Task: estimate the PBEsol ΔSCF on r²SCAN+rVV10 geometries result for a surface Rh atom (bonded to 9 Rh, and to N of the adsorbate; 0.2 Å above the adsorbate-free surface's top heavy atom) beside intact adsorbed NMe3 on pristine Rh(111) (adsorbed at a surface density of 1.01 × 10¹⁴ per cm²) (remark: its lab check passed, but had no case like this).
Answer: E_B(Rh 3d5/2) (E_F = 0, calibrated to one experimental line) 307.08 eV and XPS chemical shift of Rh 3d5/2 from the substrate component -0.14 eV